Calculated properties

DD-PBE0 on HSE06 geometries predicts that a tantalum interstitial in β-trisilicon tetranitride (-2 charge state, S = 1/2, symmetry close to C1) (remark: a lower, rearranged state exists) has a total nitrogen spin population of 0.17 electrons, a total silicon spin population of 0.05 electrons and a total tantalum spin population of 0.78 electrons.